Relaxed structures from a DFT study of one impact of a neutral 50 eV Ar atom on bare monoclinic HfO2(-111); on a line that passes 1.49 Å from O 0.6 Å below the top and 0.70 Å from Hf 0.9 Å below the top

They can include metastable forms, forms that only their symmetry keeps from distorting, and reference structures, such as a clean host or a free molecule. Many lattices were held, and may come from another functional. Learned potentials proposed many of the starting structures, and made any amorphous part.

A slab after an impact (48 Hf and 96 O atoms), relaxed in r2SCAN with the first 27 atoms held:
144
Lattice="11.8704 0 0 -4.9449 11.0328 0 0 0 26" pbc="T T F"
O 7.925 3.174 2
O 2.319 6.852 2
O -3.286 10.529 2
O 10.59 0.416 2.448
O 4.985 4.093 2.448
O -0.62 7.771 2.448
O 4.385 0.5 2.553
O -1.22 4.177 2.553
O 5.045 7.855 2.553
O 8.164 0.628 2.949
Hf 9.442 2.306 2.904
O 2.559 4.306 2.949
Hf 3.837 5.984 2.904
O -3.046 7.983 2.949
Hf -1.768 9.662 2.904
O 1.771 1.988 3.136
O 8.036 5.665 3.136
O 2.431 9.343 3.136
Hf 3.791 2.556 3.16
Hf -1.815 6.234 3.16
Hf 4.451 9.911 3.16
Hf 6.25 0.095 3.445
Hf 0.579 0.316 3.425
Hf 0.645 3.773 3.445
Hf 6.844 3.994 3.425
Hf 6.911 7.45 3.445
Hf 1.239 7.671 3.425
O 5.833 2.097 3.943
O 0.226 5.775 3.947
O 6.491 9.453 3.946
O -0.577 2.203 4.157
O 5.693 5.879 4.152
O 0.085 9.561 4.152
O 8.525 3.064 4.501
O 2.916 6.734 4.497
O -2.694 10.417 4.499
O 3.733 2.908 5.125
O -1.884 6.578 5.123
O 4.394 10.257 5.129
O 6.644 0.162 5.505
O 1.033 3.831 5.502
O 7.304 7.519 5.504
O 0.235 0.269 5.75
O 6.506 3.945 5.74
O 0.899 7.632 5.734
Hf 5.484 2.022 6.052
Hf -0.124 5.708 6.062
Hf 6.152 9.373 6.061
O 4.214 0.418 6.213
O 4.878 7.765 6.214
Hf -0.276 2.25 6.298
O -1.386 4.091 6.253
Hf 5.996 5.923 6.278
Hf 0.379 9.606 6.28
Hf 8.537 3.492 6.495
Hf 2.929 7.164 6.491
Hf -2.683 10.85 6.498
O 9.656 1.666 6.594
O 4.066 5.346 6.591
O -1.558 9.04 6.581
Hf 8.392 0.09 6.763
Hf 2.779 3.781 6.759
Hf -2.821 7.459 6.77
O 1.788 1.828 7.072
O 8.065 5.495 7.073
O 2.447 9.176 7.07
O 7.231 1.92 7.292
O 1.637 5.598 7.259
O -3.978 9.283 7.306
O 4.471 2.838 7.624
O -1.132 6.565 7.603
O 5.125 10.174 7.637
O -0.25 2.638 8.343
O 6.053 6.368 8.307
O 0.421 10.042 8.32
O 8.877 3.579 8.697
O 3.267 7.248 8.679
O -2.342 10.961 8.693
O 8.066 0.023 8.901
O 2.452 3.69 8.891
O -3.172 7.381 8.906
Hf 1.449 1.751 9.191
Hf 7.75 5.415 9.201
Hf 2.101 9.088 9.177
O 6.459 3.826 9.34
O 0.181 0.161 9.354
O 0.864 7.512 9.354
Hf 7.57 2.012 9.473
Hf 1.948 5.691 9.513
Hf -3.619 9.381 9.536
Hf 4.52 3.278 9.629
O 0 5.093 9.6
Hf 5.188 10.616 9.65
Hf -1.112 6.963 9.66
O 5.626 1.436 9.8
O 6.303 8.763 9.836
Hf -1.251 3.538 9.912
Hf 5.016 7.128 9.856
Hf -0.602 10.814 9.909
O 9.626 1.562 10.23
O 4 5.236 10.202
O -1.598 8.954 10.204
O -2.388 5.383 10.44
O 3.865 9.015 10.411
O 3.218 1.681 10.476
O 0.576 2.681 10.829
O 6.677 6.16 10.799
O 1.185 9.989 10.798
O 7.64 2.443 11.498
O 1.901 5.903 11.539
O -3.588 10.004 11.499
O -0.617 6.992 11.651
O 4.855 3.348 11.789
O 5.429 10.666 11.799
O 10.289 3.44 12.03
O 4.631 7.036 12.017
O -0.888 10.784 12.085
O -3.292 7.374 12.398
Hf 4.181 9.062 12.445
Hf 9.337 1.535 12.466
Hf 3.866 1.771 12.461
Hf 3.627 5.237 12.58
Hf -1.963 5.629 12.658
Hf 6.699 6.605 12.726
Hf 0.431 3.096 12.765
O 2.319 8.489 12.843
Hf -1.857 8.797 12.833
Hf 1.189 10.335 12.757
O 3.191 10.88 12.902
O 2.463 3.066 13.09
Hf 6.791 3.26 13.113
O 7.99 4.983 13.068
Hf 7.189 10.351 13.06
Hf 0.858 6.89 13.195
O -0.354 1.337 13.405
O 5.628 1.406 13.412
O -0.034 4.92 13.388
O 6.075 8.659 13.4
O 5.529 5.061 13.539
O 0.073 8.939 13.624
O 8.351 2.393 13.952
O 2.536 5.989 13.982
O -1.328 7.005 13.984
O -3.024 9.879 14.03
